According to r2SCAN, Hf4AlPC2 in #187 has a theoretical band gap of 0.00 eV.